We ran rev-vdW-DF2 on Pt2Sn2MoWS12 (space group C2) and found that its alloy formation enthalpy from the P312 parent compounds PtSnMoS6 and PtSnWS6 is -0.496 meV/atom.